When Ta2Ni4Zn3 (space group P-3m1) is calculated with r2SCAN, the DOS at E_F with SOC is 0.65 per eV per atom and the SOC-corrected cohesive energy is 4.38 eV/atom.
We ran r2SCAN on TaVC (space group P3m1) and found that its unscreened free-electron (Drude) plasma energy is 2.93 eV, its smallest principal value of unscreened ħω_p is 2.85 eV, its lowest-energy plasmon is 11.81 eV, its solar absorptance α_s (opaque) is 44 %, its T_lum (film thickness 10 nm) is 20 % and its hyperbolic spectral bandwidth Δ(ħω) is 0.00 eV.
When Sr2Ga3Al (space group P-6m2) is calculated with r2SCAN, the interband ε_2 at 0.5 eV is 18, the interband ε_2 at 0.75 eV is 20, the interband ε_2 at 1 eV is 16, the interband ε_2 at 1.25 eV is 10, the interband ε_2 at 1.5 eV is 21 and the interband ε_2 at 2 eV is 12.
When SnBi (space group Fmmm) is calculated with r²SCAN+rVV10, the hyperbolic spectral bandwidth Δ(ħω) is 0.00 eV and the mean imaginary part of the interband dielectric function from 800 to 2500 nm is 61.
When Pd3Pt3Ga2 (space group Pmmm) is calculated with r2SCAN, the per-atom electron population of the occupied Pd(4d) states is 9.2, the occupied Pd 4d band centre relative to E_F is -2.91 eV, the per-atom electron population of the occupied Pt(5d) states is 9.0, the occupied Pt 5d band centre relative to E_F is -3.14 eV, the per-atom electron population of the occupied Ga(4s) states is 1.2 and the occupied Ga 4s band centre relative to E_F is -6.56 eV.
When Mg2SnTa2O8 (space group C2/c) is calculated with HSE06, the computed smallest direct gap is 4.12 eV, the computed E_g (with SOC) is 3.91 eV and the computed lowest direct energy gap with spin–orbit effects is 4.02 eV.
When Mg4Ag3Au2 (space group C2/m) is calculated with r2SCAN, the worst-axis ρ_0λ is 12.0 ×10⁻¹⁶ Ω m².
When RbIn4I5 (space group I4/m) is calculated with r²SCAN+rVV10, the energy above hull (E_hull) is 57 meV/atom, the cohesive energy is 2.57 eV/atom, the density ρ is 4.62 g/cc and the SOC-corrected formation energy is -0.686 eV/atom.